Calculated properties

[PET-OMAD-S (machine-learned potential)] tetragonal TeMoO6 [P4mm, #99], on the lattice of WMoO6: lowest Γ-point phonon frequency excluding acoustic modes (imaginary reported as negative) = -176.3 1/cm
[PET-MAD-S 1.6 (machine-learned potential)] tetragonal Ba2Hf2N3H3 [P-4m2, #115]: lowest Γ-point phonon frequency excluding acoustic modes (imaginary reported as negative) = 81.15 1/cm
[PBE+D3(BJ)] ZrSnCl8 [P2]: lowest Γ-point phonon frequency excluding acoustic modes (imaginary reported as negative) = 41.63 1/cm, mean clamped-ion dielectric constant = 3.433, static refractive index n(0) averaged over directions = 1.853
[DFT (LDA)] BiSbSTe2, sheet: lowest Γ-point phonon frequency excluding acoustic modes (imaginary reported as negative) = 47.29 1/cm
[PET-OMat-S (machine-learned potential)] rhombohedral Mn2NiAuBi2 [R3m, #160]: lowest Γ-point phonon frequency excluding acoustic modes (imaginary reported as negative) = 46.24 1/cm
[PET-MAD-S 1.6 (machine-learned potential)] CdZnO2 [P-4m2], +2.4% biaxial strain in the (001) plane: lowest Γ-point phonon frequency excluding acoustic modes (imaginary reported as negative) = 109.7 1/cm
[DFT-PBE] wurtzite BeO [P63mc, #186], +3.6% biaxial strain in the (0001) plane, other dimensions held: lowest Γ-point phonon frequency excluding acoustic modes (imaginary reported as negative) = 330.7 1/cm, mean clamped-ion dielectric constant = 3.118 [measured: unstrained BeO (wurtzite, P63mc): electronic permittivity 2.95]
[PET-OMat-S (machine-learned potential)] trigonal B6PSb5 [P3m1, #156]: lowest Γ-point phonon frequency excluding acoustic modes (imaginary reported as negative) = 58.82 1/cm